At the GGA-PBE level, tetragonal BPSe₄ [I4̄, no. 82] (remark: doubtful: it includes the strain energy of another functional's geometry) shows a heat of formation of -0.08 eV per atom.
At the r²SCAN level, trigonal CMoSTa [P3m1, no. 156] shows a heat of formation of -0.44 eV per atom.
At the revTPSS level, tetragonal AlB₂N₂P [I4̄m2, no. 119] shows a heat of formation of -0.58 eV per atom.
According to LAK, Ru3OsAl4 [Im-3m] has a heat of formation of -0.69 eV per atom.
According to PET-OMat-S+D3(BJ) (machine-learned potential), tetragonal MgSeTe₂Zn₂ [I4̄m2, no. 119] has a heat of formation of -0.58 eV per atom.
At the GGA-PBEsol level, tetragonal C₂SnTi [P4̄m2, no. 115] shows a heat of formation of 0.38 eV per atom.
In the lab, MoC (P-6m2) shows a formation enthalpy of -8.4 kJ/mol, or -0.0435 eV/atom (simple hexagonal, 298 K). According to WC, γ-MoC [P-6m2] has a heat of formation of -0.23 eV per atom.
According to GGA-PBEsol, tetragonal AgZn₂ [I4/mcm, no. 140] has a heat of formation of 0.13 eV per atom.
At the PET-MAD-S 1.6 (machine-learned potential) level, trigonal Al₂AsBP₂ [P3m1, no. 156] shows a heat of formation of -0.40 eV per atom.
At the GGA-PBE level, rhombohedral Ge₂TaTi [R3̄m, no. 166] shows a heat of formation of -0.22 eV per atom.
At the DFT-LDA level, HfTaCN [P4/mmm] shows a heat of formation of -1.37 eV per atom.
According to r²SCAN, orthorhombic BiLi₆Sb [Pmmn, no. 59] (2/2 superlattice) has a heat of formation of -0.70 eV per atom.
At the GGA-PBE level, cubic Pb₃SnTe₄ [Pm3̄m, no. 221] shows a heat of formation of -0.38 eV per atom.
According to optB86b-vdW, hexagonal GeMgSc [P6₃/mmc, no. 194] (remark: doubtful: it includes the strain energy of another functional's geometry) has a heat of formation of -0.50 eV per atom.
According to MACE-MPA-0 (machine-learned potential), NbRe [Cmme] has a heat of formation of -0.01 eV per atom.
According to GGA-PBEsol, rhombohedral Al₄P₃Sb [R3m, no. 160] has a heat of formation of -0.40 eV per atom.